Calculated properties

Compound  Symmetry  Case  Method  Remark  Result
berndtite (stannic sulfide)  P-3m1, trigonal  erbium substitutional on tin  HSE06  4f levels left out  transition level above valence band (+1/-1) 0.81 eV; transition level below conduction band (+1/-1) 1.59 eV
Ag2HgSnTe2S2  C2, monoclinic  N_Te defect, optimal growth conditions for forming the defect  r2SCAN+rVV10 with HSE06 band edges  -  formation energy with Fermi level at valence band top (charge +1) 4.09 eV; formation energy with Fermi level at valence band top (charge 0) 3.84 eV; formation energy with Fermi level at valence band top (charge -1) 3.94 eV
AgMg2InS4  I-42m, tetragonal  In_Mg defect  r2SCAN with HSE06 band edges  further charges may be stable  unpaired electrons (charge +1) 0.00; unpaired electrons (charge 0) 1
U2Co2In  P4/mbm  (110) surface, ending in half a plane of In over U  r2SCAN  -  surface energy 1.46 J/m²
La3AlCrS7(100) surface  P21, monoclinic  La-terminated, with LaS2 beneath, from the bulk band edges  r2SCAN  -  electron affinity 2.29 eV
sillimanite (Al2SiO5)  Pnma  B on Si's site, in the growth that favours it most  r2SCAN with HSE06 band edges  further charges may be stable  formation energy with Fermi level in mid gap 0.72 eV
β-ZnP2  -  Se_P defect, Wyck. 4e, frac. coords [0.38, 0.57, 0.72]  HSE06  -  zero phonon line (hole capture at charge 0) 0.73 eV; relaxation energy (hole capture at charge 0) 0.32 eV; mean phonon energy (hole capture at charge 0) 30 meV; lower bound on the Huang Rhys factor (hole capture at charge 0) 10.8; classical barrier to nonradiative capture (hole capture at charge 0) 0.13 eV; emission peak if radiative (hole capture at charge 0) 0.40 eV
CuCo2S4(110) surface  Fd-3m, cubic  S-terminated, with Co beneath  r2SCAN  -  work function 5.47 eV